PBEsol predicts that PtAl$_2$ (Fm$\bar{3}$m) (fluorite-type structure, in tension along [210], other stresses relaxed) has a true stress in tension at 1% strain of 1.10 GPa, a true stress in tension at 2.5% strain of 2.75 GPa, a true stress in tension at 5% strain of 5.61 GPa and a true stress in tension at 7.5% strain of 8.25 GPa. r2SCAN predicts that MgAl$_2$O$_4$ (Fd$\bar{3}$m) (spinel structure, in tension along [110], other stresses relaxed) (remark: past the first instability in r2SCAN) has a true stress in tension at 32.5% strain of 32.7 GPa, a true stress in tension at 35% strain of 32.7 GPa, a true stress in tension at 37.5% strain of 32.3 GPa and a true stress in tension at 40% strain of 32.0 GPa.